crystal & symmetry & method & remark & ΔE$_{f}$ [eV/atom] \\
\hline
tetragonal titanium vanadium antimonide (TiV$_{5}$Sb$_{2}$) & P-4m2 & MACE-MPA-0 (machine-learned potential) & - & -0.2 \\
rhombohedral lithium magnesium cadmium nitride (Li$_{2}$MgCdN$_{2}$) & R3m & WC & doubtful: it includes the strain energy of another functional's geometry & -0.3 \\
cubic strontium calcium scandium oxide (SrCaSc$_{4}$O$_{8}$) & F-43m & r2SCAN+D3(BJ)-ATM & - & -3.7 \\
cubic magnesium titanium carbide (MgTi$_{3}$C) & Pm-3m & DFT-LDA & - & -0.4 \\
cubic Ag2 Ce1 Ga1 & Fm-3m, cubic & GGA-PBEsol & - & -0.2 \\
Mo3Ag & Cmmm & vdW-DF3-opt1 & - & 0.2 \\
trigonal Be$_{2}$Pb$_{2}$SSe$_{3}$ & P3m1 & GGA-PBEsol & - & -0.5 \\
hexagonal Na$_{2}$K$_{4}$PAs & P-6m2 & RPA@r2SCAN & - & -0.5 \\